First-principles data

[ωB97M-V//ωB97X-D3(BJ)] gas-phase dissociation GeCl2(NMe2)⁺ → GeCl(NMe2) + Cl⁺ (remark: not checked against measurements): dissociation energy at 0 K = 7.56 eV
[ωB97M-V//ωB97X-D3(BJ)] gas-phase dissociation ZnEt(iPr)⁻ → ZnEt + iPr⁻ (remark: not checked against measurements; more diffuse functions might bind the anion more; the ion is at best metastable): dissociation energy at 0 K = 2.44 eV
[ωB97M-V//ωB97X-D3(BJ)] gas-phase dissociation Ge(iPr)Cl3⁻ → GeCl3⁻ + iPr (remark: not checked against measurements): dissociation energy at 0 K = 0.52 eV
[ωB97M-V//ωB97X-D3(BJ)] the gas-phase dissociation GeF2Br2⁺ → GeFBr2 + F⁺ (remark: not checked against measurements): dissociation energy at 0 K = 11.32 eV
[ωB97M-V//ωB97X-D3(BJ)] gas-phase dissociation ZrCp2Me2⁺ → ZrCp2Me + CH3⁺ (remark: not checked against measurements): dissociation energy at 0 K = 4.67 eV
[ωB97M-V//ωB97X-D3(BJ)] gas-phase dissociation FeCpMe(CO)⁻ → FeCp(CO) + CH3⁻ (remark: not checked against measurements): dissociation energy at 0 K = 2.78 eV
[ωB97M-V//ωB97X-D3(BJ)] the gas-phase dissociation ReOF2⁺ → ReF2 + O⁺ (remark: not checked against measurements; unsure, as CCSD(T) disagrees; a ground state's spin is unsure): dissociation energy at 0 K = 10.86 eV
[ωB97M-V//ωB97X-D3(BJ)] F atom loss from gas-phase AsF5⁻ to give AsF4⁻ (remark: not checked against measurements; unsure, as CCSD(T) disagrees): dissociation energy at 0 K = 2.49 eV
[ωB97M-V//ωB97X-D3(BJ)] gas-phase dissociation InF3(C2H4)⁺ (rearranged) → InF3⁺ + C2H4 (remark: not checked against measurements): dissociation energy at 0 K = 3.47 eV
[ωB97M-V//ωB97X-D3(BJ)] gas-phase dissociation Nb(OMe)3⁺ → Nb(OMe)2 + OCH3⁺ (rearranged) (remark: not checked against measurements): dissociation energy at 0 K = 5.53 eV
[ωB97M-V//ωB97X-D3(BJ)] gas-phase dissociation AlMe2Br⁺ → AlMe2⁺ + Br (remark: not checked against measurements): dissociation energy at 0 K = 1.14 eV
[ωB97M-V//ωB97X-D3(BJ)] gas-phase dissociation BMe2I⁻ → BMeI + CH3⁻ (remark: not checked against measurements; the ion is at best metastable): dissociation energy at 0 K = 4.43 eV